Simulation summary

Calculations on the reaction Ir(CH2CHCHCH2)(Cp)* → Ir(Cp)* + CH2CHCHCH2* on Ir(211) precovered with 7.7 CO per nm² (1.82 nm² cell) with rev-vdW-DF2 (remark: the saddle has no imaginary mode on a rigid slab) yield an Ir–C distance in the transition state, breaking bond of 2.70 Å, a q_ads(TS), net Bader charge of 0.49 e and a ΔE_ZPE‡ for the forward reaction of -0.02 eV.